Calculated properties

Compound; Space group; Method; Mean distance from the S site to its first shell of neighbours [Å]
monoclinic Pd2PtCd2S8; C2/m, monoclinic; r2SCAN; 2.484